Simulation summary

With LAK on r²SCAN geometries, we obtain for an O atom (bonded to 2 Ga and 1 Zn; to 3 Ga and 1 Zn without the defect; 3.91 Å from the defect) at interstitial H (charge -1; as a hydroxyl; nearest metals Ga at 2.4 Å, Ga at 2.6 Å, Zn at 2.7 Å, Ga at 2.8 Å and Ga at 2.8 Å) in amorphous Ga-Zn oxide (Ga:Zn = 1:1) (remark: such values missed their lab check; a learned potential made the glass; metals trap two of the electrons) a ¹⁷O C_Q of 5.02 MHz. With r²SCAN molecular dynamics, we obtain for the recoil ejection of HfCl2 from the surface of rearranged form of bare monoclinic HfO2(001), then modified (added HCl: 5.7 per nm²) (kick along the outward normal to the group HfCl2 as a whole with ligands that it shared with its neighbours, which has 5 Hf-O and 1 Cl-Hf bonds to the surface and whose Hf lies 2.20 Å below the highest atom, 1.06 nm² cell at 0 K, one trajectory after a recoil of 10.75 eV) (remark: may be off, as the trajectory didn't conserve energy well) a rise in potential energy 19.3 fs into the simulation of 1.47 eV, a rise in potential energy 38.8 fs into the simulation of 2.75 eV, a rise in potential energy 62.8 fs into the simulation of 4.63 eV, a rise in potential energy 92.03 fs into the simulation of 4.90 eV, a rise in potential energy 130.54 fs into the simulation of 7.09 eV and a rise in potential energy 196.28 fs into the simulation of 7.85 eV. With r2SCAN, we obtain for Ge (Fd-3m) substitutionally doped with 1.4×10²¹ cm⁻³ Zn (3.12 at.%) (periodic array of neutral dopants, at the undoped r2SCAN lattice, no spin-orbit coupling, conduction band edge taken at L) (remark: the same calculation in HSE06 missed its lab check; the mass is rough, as the band is strongly mixed) a free-hole optical mass m_opt of 0.364 m_e and a plasma energy Ep without background dielectric screening of 3.22 eV. Calculations on the band of the antisymmetric Ti-Cl stretch of Cl bonded to Rh and Ti (one mode per cell) at the reacting site after the step TiCl4 → TiCl3* + Cl* on uncovered (111) face of rhodium (1.0 nm² cell) with r²SCAN+rVV10 (remark: the product may have lower forms) yield a mean length of the bonds involved in the stretch of 2.318 angstrom and a Cartesian IFC between the bonded atoms in the bond direction of 7.6 eV/Å².